Si0.75K0.25O1.63 glass | r2SCAN+rVV10 (remark: a learned potential made the glass; the cells have voids) | mean Born charge of K: 1.16 e | mean Born charge of O: -1.58 e | mean Born charge of Si: 3.04 e
Hf0.41Ta0.37Ge0.22O2.19 glass | r2SCAN+rVV10 (remark: a learned potential made the glass) | ρ: 7.49 g/cm^3
amorphous Ga19Ge14Te67 | r2SCAN+rVV10 (remark: a learned potential made the glass; this method failed its lab check; its conductivities tend to be low) | Allen-Feldman thermal conductivity at 300 K: 0.136 W/(m K) | thermal diffusivity a (T = 300 K): 0.114 mm²/s
amorphous Mo61Ti26Al13 | r²SCAN (remark: a learned potential made the glass; some cells are partly ordered; this method failed its lab check) | total thermal conductivity κ_tot at 600 K: 11.6 W/(m K)